Simulation summary

a Si dangling bond (backed by two Si and one Ge) with added Cl near the interface of HfO2/SiO2 on Si0.75Ge0.25(001) strained to Si, 0.5 Å into the Si0.75Ge0.25 from interface 1, the upper (001) face of Si0.75Ge0.25 against SiO2 by HISS (remark: one site in one model; the site was built around H, so may be tight; a lower structure may be missing; not checked against measurements) -> chlorine binding energy (positive when bound, relative to the free atom) for a charge-conserving reaction at q = 0 4.08 eV, binding energy (BE) relative to gas-phase atomic Cl (EF − E_VBM = 0 in Si0.75Ge0.25, positive means bound) 4.08 eV, binding energy relative to an isolated Cl atom with the Fermi level at midgap of Si0.75Ge0.25 (positive = bound) 4.08 eV, Eb vs. free Cl atom (EF = Ec of Si0.75Ge0.25, > 0 if bound) 3.80 eV
surface step AlH(CH3)2* + RhCl(CO)2* → AlH(CH3)2Cl* + Rh(CO)2* on the Al/Rh-terminated (110) face of RhAl by harmonic transition-state theory on RPBE//rev-vdW-DF2 (remark: a bond is so stretched that an adsorbate may be little more than its pieces; the barrier may be far too high, as the path may not begin at the reactant's lowest pose) -> common logarithm of the rate constant of the forward reaction in s⁻¹ per site, at 200 °C and unit coverages 9.2, common logarithm of the rate constant of the forward reaction in s⁻¹ per site, at 300 °C and unit coverages 9.9, common logarithm of the rate constant of the forward reaction in s⁻¹ per site, at 400 °C and unit coverages 10.4, log10 of the reverse rate coefficient in s⁻¹ per surface site at 300 °C, for unit coverages of the reacting species 4.4
gaseous TaF, name: tantalum monofluoride by r2SCAN-D4//ωB97X-D3(BJ) (remark: not checked against measurements; includes a large, rough spin-orbit shift) -> first vertical ionization energy 7.38 eV, adiabatic ionisation potential (AIP) 7.33 eV, vertical electron affinity (VEA) 0.74 eV, adiabatic EA 0.79 eV, first VDE of the corresponding monoanion 0.89 eV
bond-breaking step CHC* → C2* + hydrogen adatom on ruthenium (0001) with a preadsorbed CN density of 3.9 nm⁻², lateral cell area: 1.02 nm² by RPBE//rev-vdW-DF2 (remark: not checked against measurements) -> ΔE_rxn (species adsorbed separately) 0.85 eV
CsCl-type RuAl, point defect Re(Ru) by RPBE (remark: not checked against measurements) -> relaxation volume ΔV_rel 1.7 Å³, rate of change of formation energy with (001) in-plane biaxial tensile strain -22 meV/%, strain derivative of the defect formation energy under uniaxial tension along [100] -7 meV/%
initially bare Si(100), with buckled dimers (p(2×2)), after adsorbing 3.4 HF per nm², removal of one surface atom as SiF(g), 1.18 nm² cell by rev-vdW-DF2//r2SCAN+rVV10 (remark: not checked against measurements; an upper bound) -> energy cost of removal at the easiest site found, with any ligands abstracted from the surface 5.75 eV
bromine–tin neutral-atom pair in isolation, lowest electronic state obtained, classical binary collision, repulsive part of the potential only, energy in the centre-of-mass frame by scalar-relativistic PBE0 (remark: not checked against measurements) -> transport cross section at 100 eV 4.97 Å², transport cross section at 300 eV 3.12 Å², transport cross section at 1000 eV 1.75 Å², transport cross section at 3000 eV 0.912 Å²
Pt substituting for one Al atom at a depth of 2.2 Å in Al/Ir-terminated IrAl(110) by RPBE on rescaled rev-vdW-DF2 geometries (remark: the same calculation in rev-vdW-DF2 missed its lab check on pure metals) -> Pt-for-Al substitution energy vs. solid platinum and aluminum 3.01 eV, energy of segregation from the corresponding site 4.4 Å deep to this site (negative if favorable) -0.33 eV
unsupported (10-10) nanosheet of 6 cation layers taken from the wurtzite polymorph of GaN (P6_3mc), 2×1 lateral supercell (A = 33 Å²), top and bottom surfaces each carrying 2 HF by r2SCAN+rVV10 (remark: not checked against measurements) -> average cation–F bond length for surface F coordinated to 1 cation 1.78 Å, average atoms-in-molecules (AIM) charge per surface F atom bonded to 1 cation -0.74 e, ⟨dM–N⟩ for surface μ_4-N 1.94 Å, ⟨q_Bader⟩ of surface N_4c -1.62 e, average M–NH bond length for surface NH coordinated to 3 cations 1.95 Å, ⟨q_Bader⟩ of μ_3-NH at the surface -1.04 e
Mo(CO)6/bixbyite-Y2O3(111) (clean surface), molecular adsorption, coverage 0.52 nm⁻² by ωB97M-V//r2SCAN+rVV10 (remark: not checked against measurements) -> electronic adsorption energy ΔE_ads, exothermic negative -1.95 eV
interface-adjacent O vacancy in the SiO2/4H-SiC(1-100) heterostructure, layer: amorphous SiO2, distance from interface 2: 4.6 Å, bonded atoms: 2 Si by TASK (remark: one site in one model; not converged with the cell's size; the same calculation in HSE06 missed its lab check) -> U_eff (q = +1) 1.00 eV
parallel SnS2-on-HfS2 bilayer undergoing a sliding-induced stacking transition from AbC AbC to AbC BcA, stacking listed bottom to top, anions in uppercase, layers strained to a common in-plane lattice constant by LDA (remark: not checked against measurements; the LDA lacks long-range dispersion) -> interlayer binding energy (in AbC AbC stacking) 11.53 meV/Å²
Gd,Nb-codoped polar orthorhombic Hf0.5Zr0.5O2 (Pca2₁) with 12.5% Gd and 12.5% Nb on the cation sites, zero external stress, one Hf12Zr12Gd4Nb4O64 SQS supercell, one domain, index 1 for the long axis and 3 for the polar axis, pointing along P relative to fluorite by HSE06 (remark: not checked against measurements; uncertain, as one strain is very soft) -> 33 component of the piezoelectric strain tensor d -4.3 pm/V, 31 component of the piezoelectric strain tensor d -19.1 pm/V, 32 component of the piezoelectric strain tensor d -2.8 pm/V, 15 component of the piezoelectric strain tensor d -9.8 pm/V, 24 component of the piezoelectric strain tensor d 8.7 pm/V
gas-phase ion-pair formation e⁻ + ZnEt(NEtMe) → Zn(NEtMe)⁻ + C2H5⁺ + e⁻ by ωB97M-V//ωB97X-D3(BJ) (remark: not checked against measurements) -> thermochemical threshold Eth(0 K) 9.63 eV
Mo(110) (clean surface), Mo(CO)6 adsorbed on a full inhibitor layer of pyridine (bound by pyridine → C5H4N* + ½ H2; 4.6 per nm²), less one molecule per cell,, slab cell with a surface area of 1.54 nm² by transition-state theory on optB88-vdW//r2SCAN+rVV10 (remark: not checked against measurements; it binds more strongly between the inhibitors; with estimated vibrations) -> Arrhenius E_des for intact molecular desorption at 250 °C 0.46 eV, log10[k_des,mol (s⁻¹)] at 150 °C 10.9, log10[k_des,mol (s⁻¹)] at 250 °C 12.0, log10[k_des,mol (s⁻¹)] at 350 °C 12.7
layered hexagonal GaN alloyed with Lu (4.17% of the cation sublattice), flat layers imposed, no applied stress, one SQS realization with cell contents Ga46Lu2N48 by PBEsol (remark: not checked against measurements) -> lattice parameter a 3.334 Å, c-axis lattice parameter 4.708 Å
ZrO2 with the monoclinic P21/c structure, Gd acceptors on 12.5% of the cation sublattice, O-site vacancies (3.12%) providing charge compensation, epitaxially strained to the (111) plane of the polar phase at +2% biaxial strain, in its own lowest-energy orientation, single Zr28Gd4O62 SQS by r2SCAN (remark: not checked against measurements) -> shortest lattice parameter of the pseudocubic cell 5.064 Å, length of the middle pseudocubic axis 5.204 Å, longest pseudocubic lattice parameter 5.375 Å
MoNBr2* → MoNBr* + Br* on the Mo/N-terminated β-Mo2N(001) surface by rev-vdW-DF2 (remark: the saddle has no imaginary mode on a rigid slab; an earlier saddle may be higher) -> stretched Mo-Br bond length in the TS geometry (bond breaking) 3.61 Å, net Bader charge of the adsorbate at the transition state -1.37 e, zero-point energy contribution to the forward activation barrier -0.02 eV
clean TiN(100), C atom (bonded to 3 H and C; one of 3 alike) of intact adsorbed NEt3, 0.86 nm⁻² coverage by r2SCAN on r2SCAN+rVV10 geometries -> Bader charge on C in the ground state -0.02 e
an O vacancy near the interface of amorphous Al2O3 on amorphous InGa3Zn2O8, 3.1 Å into the amorphous Al2O3 from interface 2, at a site bonded to 3 Al by HSE06 (remark: one site in one model; one charge is only metastable; this method missed its lab check) -> thermodynamic charge-state transition energy (+1/0) measured from the valence band top of amorphous InGa3Zn2O8 3.53 eV, depth of the (+1/0) defect level below the conduction band edge of amorphous InGa3Zn2O8 -0.67 eV, thermodynamic charge-state transition energy (+1/0) measured from the valence band top of amorphous Al2O3 3.21 eV, depth of the (+1/0) defect level below the conduction band edge of amorphous Al2O3 2.23 eV
AsH3 on F-terminated monoclinic ZrO2(-111), 18.0 F per nm², molecular adsorption, coverage 0.75 nm⁻² by HSE06-D3//r2SCAN+rVV10 (remark: not checked against measurements; the surface is metastable, as it has a lower form; a bond of the surface opens) -> electronic adsorption energy ΔE_ads, exothermic negative -0.70 eV
a-In–Ga–Zn–O with cation ratio In:Ga:Zn = 10:1:1, O atom (neighbours Ga at 1.88 Å (which has 5 O), In at 2.18 Å (5 O), In at 2.31 Å (7 O); 2.91 Å from the defect) at an O vacancy holding two H (charge 0; as two H on metals; the missing O was bonded to 3 In and 1 Zn; nearest metals In at 2.1 Å, In at 2.2 Å, Zn at 2.3 Å, In at 3.1 Å and In at 3.2 Å) by HSE06 ΔSCF on r2SCAN geometries (remark: not checked against measurements; a learned potential made the glass) -> O 1s core-level binding energy shift relative to the O average in the defect-free film -0.73 eV
InGaZnO4 in the amorphous state, O atom (bonded to 2 Ga and 1 Zn; 3.70 Å from the defect) at an O vacancy holding one H (charge +1; as H on metal; the missing O was bonded to 2 Ga and 2 Zn; nearest metals Zn at 1.7 Å, Ga at 1.7 Å, Ga at 2.3 Å, Zn at 2.6 Å and Zn at 3.6 Å) by r2SCAN (remark: not checked against measurements; a learned potential made the glass; without the cell's charged background, about 0.2 eV higher per unit of positive charge; with the core hole its sign may differ) -> initial-state contribution to the O 1s binding energy shift from the average over O atoms in the defect-free film 0.42 eV, defect-induced initial-state shift in the O 1s binding energy of the same atom 0.06 eV
amorphous Al2O3 surface with an OH density of 7.2 nm⁻², full inhibitor layer of methanethiol (bound by MeSH + OH* → CH3S* + H2O), inhibitor coverage 4.5 nm⁻² (molecules), 1.11 nm² cell by r2SCAN+rVV10 (remark: this method missed its lab check on layers' densities and losses; one patch of a glass that a learned potential made; the full layer is unfavourable at 200 °C and 100 Pa; the slab has a lower form) -> average reaction energy per molecule 0.28 eV, reaction energy of putting back the most weakly held molecule 0.27 eV